HSE12s predicts that the (10-10) surface of Ba2PdSn6 (P-3m1) (17.8 Å film) has a workfunction of 3.0 eV.

r2SCAN gives the Sc4AsTe4(010) surface (C2/m, No. 12) (6.0-Å-thick slab) a workfunction of 4.1 eV.

r2SCAN gives the BaRh2In(11-20) surface (R-3m, No. 166) (11.5-Å-thick slab) a workfunction of 3.3 eV.

HSE06 predicts that a (001)-oriented film of LaRuSn (thickness ≈ 10 Å, indices referred to the ordered cell, Ce substituted for the outermost La) has a workfunction of 2.9 eV.

PBEsol gives the (010) surface of TiTaMo4 (Cmmm) (19.1 Å film) a workfunction of 4.1 eV.

PBEsol predicts that the ScPd2Ga(110) surface (Fm-3m, No. 225) (15.6-Å-thick slab) has a workfunction of 4.1 eV.

vdW-DF3-opt2 predicts that the NbRhCuIn(110) surface (F-43m, No. 216) (8.9-Å-thick slab) has a workfunction of 4.5 eV.

BEEF-vdW gives the TaPt(110) surface (P4/mmm, No. 123) (17.8-Å-thick slab) a workfunction of 4.7 eV.

HISS gives the Sc3Rh4Zn(10-10) surface (R-3m, No. 166) (5.1-Å-thick slab) a workfunction of 3.6 eV.

rev-vdW-DF2 gives the (110) surface of TaPd2Cu (P4/mmm) (10.0 Å film) a workfunction of 4.7 eV.

r2SCAN-L predicts that the Pt2SnBi(11-20) surface (P-6m2, No. 187) (10.6-Å-thick slab) has a workfunction of 4.4 eV.

PBEsol gives the MnNi3(0001) surface (R-3m, No. 166) (10.1-Å-thick slab) a workfunction of 5.0 eV.